{"formula": "Fe2Ni6Rh", "sg": "C2/m", "xc": "r2SCAN", "electric field gradient Vzz at Fe [×10²¹ V/m²]": 0.67, "EFG asymmetry parameter η at the Fe site": 0.15, "electric field gradient Vzz at Rh [×10²¹ V/m²]": -2.61, "EFG asymmetry parameter η at the Rh site": 0.78}
{"formula": "Mg8PtAg2", "sg": "C2/m", "xc": "r2SCAN", "electric field gradient Vzz at Ag [×10²¹ V/m²]": 3.20, "EFG asymmetry parameter η at the Ag site": 0.37}
{"formula": "Mo2Ir3B5", "sg": "Imm2", "xc": "r2SCAN", "electric field gradient Vzz at Mo [×10²¹ V/m²]": 5.14, "EFG asymmetry parameter η at the Mo site": 0.90, "magnitude of the Mo quadrupole coupling constant [MHz]": 2.74, "max. NQR freq. (Mo) [MHz]": 0.735}
{"formula": "Tl2SrVCl6", "sg": "R-3", "xc": "r²SCAN+U+rVV10", "electric field gradient Vzz at V [×10²¹ V/m²]": 0.103, "EFG asymmetry parameter η at the V site": 0.01, "magnitude of the V quadrupole coupling constant [MHz]": 0.129, "max. NQR freq. (V) [MHz]": 0.028, "electric field gradient Vzz at Cl [×10²¹ V/m²]": 5.17, "EFG asymmetry parameter η at the Cl site": 0.10}
{"formula": "ZrRu2Zn", "sg": "P4/mmm", "xc": "r2SCAN", "electric field gradient Vzz at Zr [×10²¹ V/m²]": 0.34, "EFG asymmetry parameter η at the Zr site": 0.00, "magnitude of the Zr quadrupole coupling constant [MHz]": 1.43, "max. NQR freq. (Zr) [MHz]": 0.428, "electric field gradient Vzz at Ru [×10²¹ V/m²]": -7.08, "EFG asymmetry parameter η at the Ru site": 0.30}
{"formula": "La3CuAl2O9", "sg": "P-3m1", "xc": "r2SCAN", "electric field gradient Vzz at Cu [×10²¹ V/m²]": 0.191, "EFG asymmetry parameter η at the Cu site": 0.68, "magnitude of the Cu quadrupole coupling constant [MHz]": 1.02, "max. NQR freq. (Cu) [MHz]": 0.547, "electric field gradient Vzz at Al [×10²¹ V/m²]": 0.052, "EFG asymmetry parameter η at the Al site": 0.23}
{"formula": "Sm3Cu4Ge4", "sg": "Immm", "xc": "r2SCAN", "electric field gradient Vzz at Cu [×10²¹ V/m²]": -1.77, "EFG asymmetry parameter η at the Cu site": 0.68, "magnitude of the Cu quadrupole coupling constant [MHz]": 9.44, "max. NQR freq. (Cu) [MHz]": 5.07}
{"formula": "ScRhAl", "sg": "Imma", "xc": "r2SCAN", "electric field gradient Vzz at Al [×10²¹ V/m²]": -1.73, "EFG asymmetry parameter η at the Al site": 0.57, "magnitude of the Al quadrupole coupling constant [MHz]": 6.15, "max. NQR freq. (Al) [MHz]": 1.75}